First-principles data

formula & space group & system & theory & result \\
\hline
W2S3Te & P2/m & neutral S vacancy (site 2 of 3), 24-atom cell & r2SCAN+D3(BJ) & average outward relaxation of the first-neighbor shell around the defect -0.051 Å; displacement d$_{max}$ of the most displaced host atom 0.074 Å \\
tetragonal Co$_3$Fe$_4$ & I4/mmm, tetragonal & - & r2SCAN meta-GGA & density of states within about 0.2 eV of the Fermi energy 0.389 states/eV per atom; DOS spin polarization near E$_F$ -32.90 %; maximum site-projected spin moment 3.076 Bohr magnetons \\
WMo3S2Se6 & Pm & neutral Se vacancy (site 2 of 6), 24-atom cell & SCAN+rVV10 & calculated largest energy gap near the Fermi level 0.357 eV; calculated highest occupied to lowest unoccupied eigenvalue gap 0.357 eV \\
TaNbNi2Al4 & Cm & - & PET-OMat-S (machine-learned potential) & atomic volume 14.8 Å³ per atom \\
Cu9Al2Ge & P4/mmm & neutral Cu vacancy (site 1 of 4), 48-atom cell & r2SCAN meta-GGA & density of states within about 0.4 eV of the Fermi energy 0.286 states/eV per atom \\
triclinic TeS & P1, triclinic & - & r2SCAN+D3(BJ) & unit cell dimension a 4.288 Å; unit-cell edge length b 4.400 Å; c 10.31 Å \\
chalcopyrite magnesium silicon arsenide & I$\bar{4}$2d, tetragonal & rhodium-on-magnesium substitution ($\mathrm{Rh_{Mg}}$), substitution level 1/16 & r2SCAN meta-GGA & substitutional energy 2.26 eV \\
SrGa2Al & Pnma & (001) surface, 17.2 Å film & PET-MAD-S 1.6 (machine-learned potential) & surface energy per unit area 0.91 J m-2 \\